crystal	space group	method	result
GaIrV	P-62m, #189	DFT (r2SCAN)	electric field gradient V$_{zz}$ at V 5.10 ×10²¹ V/m²; V quadrupolar asymmetry parameter η$_Q$ 0.33; magnitude of C$_Q$(V) 6.42 MHz; highest pure quadrupole resonance frequency of vanadium 1.36 MHz; electric field gradient V$_{zz}$ at Ga 8.56 ×10²¹ V/m²; Ga quadrupolar asymmetry parameter η$_Q$ 0.10
Pd$_2$Sc$_2$Ge$_3$	Cmcm, #63	DFT (r2SCAN)	electric field gradient V$_{zz}$ at Pd -2.17 ×10²¹ V/m²; Pd quadrupolar asymmetry parameter η$_Q$ 0.41; magnitude of C$_Q$(Pd) 34.6 MHz; highest pure quadrupole resonance frequency of palladium 10.1 MHz
InPtLa	Pnma, #62	DFT (r2SCAN)	electric field gradient V$_{zz}$ at La 8.24 ×10²¹ V/m²; La quadrupolar asymmetry parameter η$_Q$ 0.51; magnitude of C$_Q$(La) 41.1 MHz; highest pure quadrupole resonance frequency of lanthanum 8.56 MHz; electric field gradient V$_{zz}$ at In -7.34 ×10²¹ V/m²; In quadrupolar asymmetry parameter η$_Q$ 0.80
RhBa$_4$O$_2$	Cmcm, #63	r²SCAN+rVV10	electric field gradient V$_{zz}$ at Rh -2.98 ×10²¹ V/m²; Rh quadrupolar asymmetry parameter η$_Q$ 0.35; electric field gradient V$_{zz}$ at O -1.32 ×10²¹ V/m²; O quadrupolar asymmetry parameter η$_Q$ 0.71; magnitude of C$_Q$(O) 0.820 MHz; highest pure quadrupole resonance frequency of oxygen 0.227 MHz